* free-standing HfO2 slab (parent phase: polar orthorhombic Pca21, orientation: (001), cation layers: 6), polar axis c, 1×2 cell, with 2 × (OH⁻ added on the positive face and H⁺ added on the negative face), doped with 1 La for Hf and 1 interstitial H per 52 Å² cell, dopants in the outermost cation layer at the polarization's negative face: LDA on r²SCAN+rVV10 geometries (remark: the same calculation in r2SCAN+rVV10 missed its lab check) segregation energy, E(La at site) − E(La at slab centre) -1.991 eV per La